Computed values

the reaction HCOOH* → HCO* + OH* on Ru(0001) precovered with 1.3 PhEt per nm² (1.59 nm² cell, PhEt: ethylbenzene) was studied in harmonic transition-state theory on RPBE//rev-vdW-DF2 (remark: any barrier to entering the layer is left out), where its decadic logarithm of the reactive sticking coefficient at 300 °C in the absence of blocking by the layer equals -8.6.

the dissociation of adsorbed H₂O into adsorbed OH and H on O-precovered Mo(110) (8.0 O atoms per nm²) (in-plane cell area 1.12 nm²) was studied in harmonic transition-state theory on r2SCAN+rVV10//rev-vdW-DF2 (remark: the same calculation in rev-vdW-DF2 missed its lab check on clean surfaces' barriers; the barrier may be too high, as the path starts above the reactants' lowest state; any barrier to entering the layer is left out), where its decadic logarithm of the reactive sticking coefficient at 300 °C in the absence of blocking by the layer equals -1.1.